First-principles data

HSE06+SOC predicts that an Al$_{0.25}$Ga$_{0.75}$N/AlN heterostructure, pseudomorphic on Al$_{0.625}$Ga$_{0.375}$N(0001) (remark: this method failed a lab check: barrier for holes) has a valence-band offset (Al$_{0.25}$Ga$_{0.75}$N minus AlN) of 0.488 eV.